crystal, symmetry, functional, E_f [eV/atom]
KCaP, P4/nmm, r²SCAN, -1.0
TlBi₂F₇, P2₁/c, r2SCAN+rVV10, -2.5
Ba₄Mg(CN₂)₄F₂, I4̄, r²SCAN, -1.3
CsSbO₃, R3̄, r2SCAN+rVV10, -1.8
SrIr₂GaSi, P4/nmm, r²SCAN, -0.8
RhZn₇, Fm3̄m, r²SCAN, -0.2
LaNb₂Os₂, I4/mmm, r2SCAN+rVV10, -0.2
SeS₇, C2/c, r2SCAN+rVV10, 0.0
CuMnGaSe3, I-42d, r2SCAN+rVV10, -0.7
Sr3Ni2Cu4P6, I4/mmm, r²SCAN, -0.7
Sc₄Ni₃Pb₄, R3, r²SCAN, -0.2
Sr₂EuBiO₆, P2₁/c, r²SCAN, -2.5
inverse spinel Mg₂SnO₄, Imma, r²SCAN, -2.5
TaMnCo4, F-43m, r²SCAN, -0.2